Computed values

G0W0@r2SCAN predicts that CaGaAlSi [P-3m1] (start: r²SCAN) has a quasiparticle residue ZF at the Fermi surface in G₀W₀ starting from r2SCAN of 0.71, a Fermi-level band narrowing in r2SCAN-based single-shot GW of -11 % and a width of the occupied bands in r²SCAN-based single-shot GW of 10.85 eV.